Compound	Symmetry	Case	Theory	Strain-induced change in total energy [meV/atom]	Average in-plane stress (tensile positive) [GPa]
trigonal HfTaNbC3	P3m1	(11-20) biaxial strain, ε_∥ = +2.4%, ε_⊥ = 0	PET-MAD-S 1.6 (machine-learned potential)	23.61	13.10